Simulation summary

Compound; System; Functional; Remark; Nearest-neighbor distance from the molecule's C to surface Ru [Å]; d_min(Ru_mol–Ru_surf) [Å]; Precursor Ru height above the top non-hydrogen atom of the undisturbed layer [Å]; sum of the Bader net atomic charges over the adsorbed molecule [e]
clean Ru(0001); "bis(ethylcyclopentadienyl)ruthenium adsorbed on a full inhibitor layer of chlorotrimethylsilane (bound by SiMe3Cl → SiC3H8Cl* + ½ H2; 1.9 per nm²), less one molecule per cell,, 1.57 nm² of surface per supercell"; r2SCAN+rVV10; "the inhibitors move aside, over an unknown barrier; the reference layer relaxed to a lower form"; 2.17; 2.51; -1.2; -0.48